- GaCa2Sr (P4mm, #99): DFT (PBEsol) direction-averaged resistivity scaling figure of merit (ρ0λ) 20.02 10⁻¹⁶ Ω m², ρλ perpendicular to the c-axis 20.77 10⁻¹⁶ Ω m², product of resistivity and electron mean free path along the c direction 18.68 10⁻¹⁶ Ω m², Poisson's ratio νH in the Hill approximation 0.242, vL (polycrystal) 3.833 km/s, vt (polycrystal) 2.237 km/s
- AlGaIr2 (P4/mmm, #123): BEEF-vdW direction-averaged resistivity scaling figure of merit (ρ0λ) 18.98 10⁻¹⁶ Ω m², ρλ perpendicular to the c-axis 19.29 10⁻¹⁶ Ω m², product of resistivity and electron mean free path along the c direction 18.40 10⁻¹⁶ Ω m², Poisson's ratio νH in the Hill approximation 0.380, vL (polycrystal) 4.528 km/s, vt (polycrystal) 1.992 km/s